Compound & Space group & Case & Functional & Remark & Energy of formation [eV] \\
\hline
molybdenum iron boride (Mo2FeB2) & P4/mbm & neutral vacant Mo site (Va_Mo), under molybdenum-rich conditions & DFT (r2SCAN) & - & 3.18 \\
Ni2 Sb1 Zr1 & P63/mmc & neutral vacant Sb site (Va_Sb), under antimony-rich conditions & DFT (r2SCAN) & ends as Ni on Sb's site, 4.1 Å from a vacancy of Ni & 2.24 \\
CaFe2O4-type strontium scandate & - & neutral vacant Sc site (Va_Sc), Sc-rich chemical potential, lattice site 4c, frac. coords. [0.07, 0.25, 0.39] & DFT (r2SCAN) & ends as Sr on Sc's site beside a vacancy of Sr & 13.17 \\
Au2 Cu1 F8 & P21/c & neutral vacant Au site (Va_Au), under gold-rich conditions & DFT (r2SCAN) & ends as Cu on Au's site beside a vacancy of Cu & 3.89 \\
Cu1 Sb3 Ti5 & P63/mcm & neutral vacant Sb site (Va_Sb), under antimony-rich conditions & DFT (r2SCAN) & ends as Cu on Sb's site beside a vacancy of Cu & 2.47 \\
3C-silicon carbide & F-43m & neutral vacant Si site (Va_Si), under silicon-rich conditions & DFT (r2SCAN) & - & 7.57 \\
Hf5GaSb3 & P63/mcm & neutral Sb vacancy, Sb-rich & DFT (r2SCAN) & ends as Ga on Sb's site beside a vacancy of Ga & 1.38 \\
Na1 Nd1 O8 S2 & P-1 & neutral vacant Nd site (Va_Nd), under neodymium-rich conditions & DFT (r2SCAN) & ends as Na on Nd's site, 4.7 Å from a vacancy of Na & 15.65 \\
Bi4 Ge1 Te7 & P-3m1 & neutral vacant Bi site (Va_Bi), under Bi-rich growth conditions, lattice site 2d (1/3, 2/3, 0.15) & r²SCAN+rVV10 & ends as Ge on Bi's site, 4.5 Å from a vacancy of Ge & 1.42 \\
fresnoite (Ba2TiSi2O8) & - & neutral vacant Si site (Va_Si), under silicon-rich conditions & DFT (r2SCAN) & - & 12.05 \\
Cu1 Ni1 & P63/mmc & neutral vacant Ni site (Va_Ni), under nickel-rich conditions & DFT (r2SCAN) & ends as Cu on Ni's site beside a vacancy of Cu & 1.19 \\
Au1 Hf1 Pd1 Rh1 & Pmmm & neutral vacant Au site (Va_Au), under gold-rich conditions & DFT (r2SCAN) & ends as Pd on Au's site beside a vacancy of Pd & 1.42 \\
delafossite CuAlO2 & R-3m & neutral Al vacancy, Al-rich & DFT (r2SCAN) & ends as Cu on Al's site, 4.3 Å from a vacancy of Cu & 7.65 \\
GeSbTe3 & R-3 & neutral Sb vacancy, Sb-rich & r²SCAN+rVV10 & - & 0.92 \\
LaCuIn & P-62m & neutral In vacancy, In-rich & DFT (r2SCAN) & ends as Cu on In's site beside a vacancy of Cu & 1.69 \\
Pt2 Ta1 & Cmcm & neutral vacant Ta site (Va_Ta), under tantalum-rich conditions & DFT (r2SCAN) & ends as Pt on Ta's site beside a vacancy of Pt & 3.94 \\
C2 Ta1 Ti1 & P4/mmm & neutral vacant Ta site (Va_Ta), under tantalum-rich conditions & DFT (r2SCAN) & ends as Ti on Ta's site beside a vacancy of Ti & 5.65 \\
Ge1 In1 S3 & P-31m & neutral vacant In site (Va_In), under indium-rich conditions & r²SCAN+rVV10 & ends as another defect, in which one Ge atom has moved into the empty site & 3.72 \\
Ge2 Sb2 Se5 & P-3m1 & neutral vacant Sb site (Va_Sb), under antimony-rich conditions & r²SCAN+rVV10 & ends as Ge on Sb's site beside a vacancy of Ge & -0.12 \\
CuInTeS & Cc & neutral In vacancy, In-rich & r²SCAN+rVV10 & ends as Cu on In's site, 4.4 Å from a vacancy of Cu & 1.84 \\
Gd1 K1 Na1 O5 Ta1 & P4/nmm & neutral vacant Gd site (Va_Gd), under gadolinium-rich conditions & DFT (r2SCAN) & ends as K on Gd's site beside a vacancy of K & 12.50 \\
Cu2 In2 O5 & Pna21 & neutral vacant In site (Va_In), Wyckoff position 4a at (0.21, 0.29, 0.39), In-rich limit & DFT (r2SCAN) & ends as Cu on In's site, 4.7 Å from a vacancy of Cu & 5.96 \\
Tb2Pd2Pb & P4/mbm & neutral Pb vacancy, Pb-rich & DFT (r2SCAN) & ends as Pd on Pb's site, 4.8 Å from a vacancy of Pd & 1.84 \\
chalcopyrite copper indium telluride & - & neutral vacant In site (Va_In), under indium-rich conditions & r²SCAN+rVV10 & ends as Cu on In's site, 4.4 Å from a vacancy of Cu & 1.37 \\